First-principles data

| formula | symmetry | method | magnitude of the spin polarization at the Fermi level [%] |
|---|---|---|---|
| Sc₂Co | I4/mcm | r²SCAN | 0.0 |